Relaxed structures from a DFT study of atomic H adsorbed on Ru/Si-terminated CsCl-type RuSi(110) precovered with 3.1 Cl per nm²

They can include metastable forms and reference structures, such as a clean host or a free molecule. Learned potentials proposed many of the starting structures, and made any amorphous part.

A slab (Cl3HRu32Si32), relaxed in rev-vdW-DF2 with the first 32 atoms held:
68
Lattice="10.1525 0 0 -3.3842 9.5719 0 0 0 22.5" pbc="T T F"
Ru 0.846 1.196 6
Si 3.384 1.196 6
Ru 5.922 1.196 6
Si 8.46 1.196 6
Si 0 3.59 6
Ru 2.538 3.59 6
Si 5.076 3.59 6
Ru 7.614 3.59 6
Ru -0.846 5.982 6
Si 1.692 5.982 6
Ru 4.23 5.982 6
Si 6.768 5.982 6
Si -1.692 8.375 6
Ru 0.846 8.375 6
Si 3.384 8.375 6
Ru 5.922 8.375 6
Si 0 0 8.072
Ru 2.538 0 8.072
Si 5.076 0 8.072
Ru 7.614 0 8.072
Ru -0.846 2.393 8.072
Si 1.692 2.393 8.072
Ru 4.23 2.393 8.072
Si 6.768 2.393 8.072
Si -1.692 4.786 8.072
Ru 0.846 4.786 8.072
Si 3.384 4.786 8.072
Ru 5.922 4.786 8.072
Ru -2.538 7.179 8.072
Si 0 7.179 8.072
Ru 2.538 7.179 8.072
Si 5.076 7.179 8.072
Ru 0.855 1.176 10.101
Ru 5.915 1.202 10.106
Ru 2.552 3.583 10.096
Ru 7.596 3.584 10.099
Ru -0.848 5.988 10.093
Ru 4.207 5.993 10.108
Ru 0.862 8.358 10.111
Ru 5.929 8.37 10.1
Si 3.398 1.189 10.164
Si 8.46 1.193 10.191
Si 0.001 3.58 10.152
Si 5.07 3.589 10.225
Si 1.679 5.964 10.198
Si 6.76 5.991 10.157
Si -1.685 8.372 10.223
Si 3.405 8.404 10.17
Ru 7.638 0.018 12.138
Ru -0.852 2.438 12.13
Si -1.686 4.774 12.146
Ru 0.805 4.764 12.119
Ru 5.968 4.837 12.149
Ru 7.616 7.123 12.149
Ru 2.554 0.063 12.157
Si 1.694 2.387 12.215
Ru 4.175 2.379 12.163
Si 3.393 4.788 12.221
Ru 2.532 7.172 12.206
Si -3.373 9.561 12.236
Si 6.768 2.418 12.271
Si -0.011 7.18 12.253
Si 4.983 7.222 12.28
Si 1.758 9.509 12.267
H 2.523 7.126 13.839
Cl 3.975 0.745 14.254
Cl 0.665 3.033 14.26
Cl 6.111 6.38 14.258

A slab (Cl3HRu32Si32), relaxed in rev-vdW-DF2 with the first 32 atoms held:
68
Lattice="10.1525 0 0 -3.3842 9.5719 0 0 0 22.5" pbc="T T F"
Ru 0.846 1.196 6
Si 3.384 1.196 6
Ru 5.922 1.196 6
Si 8.46 1.196 6
Si 0 3.59 6
Ru 2.538 3.59 6
Si 5.076 3.59 6
Ru 7.614 3.59 6
Ru -0.846 5.982 6
Si 1.692 5.982 6
Ru 4.23 5.982 6
Si 6.768 5.982 6
Si -1.692 8.375 6
Ru 0.846 8.375 6
Si 3.384 8.375 6
Ru 5.922 8.375 6
Si 0 0 8.072
Ru 2.538 0 8.072
Si 5.076 0 8.072
Ru 7.614 0 8.072
Ru -0.846 2.393 8.072
Si 1.692 2.393 8.072
Ru 4.23 2.393 8.072
Si 6.768 2.393 8.072
Si -1.692 4.786 8.072
Ru 0.846 4.786 8.072
Si 3.384 4.786 8.072
Ru 5.922 4.786 8.072
Ru -2.538 7.179 8.072
Si 0 7.179 8.072
Ru 2.538 7.179 8.072
Si 5.076 7.179 8.072
Ru 0.85 1.191 10.103
Ru 5.909 1.204 10.089
Ru 2.541 3.586 10.113
Ru 7.602 3.601 10.105
Ru -0.854 5.987 10.136
Ru 4.213 5.997 10.114
Ru 0.869 8.363 10.109
Ru 5.93 8.366 10.096
Si 3.395 1.185 10.215
Si 8.463 1.202 10.182
Si 0.002 3.588 10.163
Si 5.067 3.588 10.158
Si 1.683 5.958 10.193
Si 6.742 5.998 10.216
Si -1.695 8.369 10.161
Si 3.405 8.404 10.156
Ru 7.607 0.011 12.115
Ru -0.786 2.422 12.145
Ru -0.894 9.521 12.145
Si 5.062 0.007 12.248
Si 10.098 0.055 12.224
Si 1.758 2.334 12.195
Ru 4.303 2.394 12.156
Si 6.831 2.358 12.186
Ru 0.844 4.705 12.159
Ru 5.895 4.703 12.158
Si 8.34 4.838 12.21
Si 0.129 7.138 12.222
Ru 2.568 7.221 12.202
Ru -2.563 7.264 12.168
Si 3.294 4.869 12.274
Si 5.097 7.173 12.253
H 2.576 7.277 13.835
Cl -0.668 4.074 14.207
Cl 4.46 4.074 14.236
Cl -1.02 7.831 14.209

A slab (Cl3HRu32Si32), relaxed in rev-vdW-DF2 with the first 32 atoms held:
68
Lattice="10.1525 0 0 -3.3842 9.5719 0 0 0 22.5" pbc="T T F"
Ru 0.846 1.196 6
Si 3.384 1.196 6
Ru 5.922 1.196 6
Si 8.46 1.196 6
Si 0 3.59 6
Ru 2.538 3.59 6
Si 5.076 3.59 6
Ru 7.614 3.59 6
Ru -0.846 5.982 6
Si 1.692 5.982 6
Ru 4.23 5.982 6
Si 6.768 5.982 6
Si -1.692 8.375 6
Ru 0.846 8.375 6
Si 3.384 8.375 6
Ru 5.922 8.375 6
Si 0 0 8.072
Ru 2.538 0 8.072
Si 5.076 0 8.072
Ru 7.614 0 8.072
Ru -0.846 2.393 8.072
Si 1.692 2.393 8.072
Ru 4.23 2.393 8.072
Si 6.768 2.393 8.072
Si -1.692 4.786 8.072
Ru 0.846 4.786 8.072
Si 3.384 4.786 8.072
Ru 5.922 4.786 8.072
Ru -2.538 7.179 8.072
Si 0 7.179 8.072
Ru 2.538 7.179 8.072
Si 5.076 7.179 8.072
Ru 0.858 1.194 10.113
Ru 5.938 1.18 10.111
Ru 2.548 3.577 10.112
Ru 7.607 3.594 10.108
Ru -0.839 5.981 10.101
Ru 4.245 5.974 10.092
Ru 0.84 8.38 10.107
Ru 5.913 8.376 10.114
Si 3.404 1.182 10.219
Si 8.478 1.215 10.197
Si 0.002 3.592 10.161
Si 5.083 3.59 10.16
Si 1.701 5.973 10.186
Si 6.758 5.99 10.216
Si 3.368 8.343 10.159
Si -1.69 8.381 10.16
Ru -0.853 2.471 12.143
Ru 2.548 7.179 12.125
Si 5.061 0.015 12.229
Si 10.078 0.038 12.189
Ru 4.265 2.467 12.159
Ru 0.773 4.757 12.157
Si 3.315 4.825 12.184
Ru 5.848 4.784 12.161
Si 8.39 4.839 12.165
Ru -2.516 7.254 12.151
Ru -0.9 9.535 12.169
Ru 4.207 9.539 12.195
Si 1.793 2.322 12.263
Si 6.848 2.312 12.268
Si 0.083 7.11 12.262
Si 5.114 7.198 12.283
H 4.27 9.455 13.829
Cl 5.704 3.123 14.236
Cl 0.672 3.184 14.224
Cl -1.133 7.937 14.258
